Simulation summary

A neutral N interstitial in Rh3Pt in Pm-3m (32-atom cell, Pt-rich) was studied in r²SCAN+SOC, where its E<sub>f</sub> equals 1.54 eV.
Within SCAN, the Cu<sub>Te</sub><sup>0</sup> defect in Sc<sub>6</sub>CuTe<sub>2</sub> in P-62m (27 atoms per supercell, pure elements as reference) (remark: doubtful: it includes the strain energy of another functional's geometry) is found to have an E<sub>f</sub> of 2.93 eV.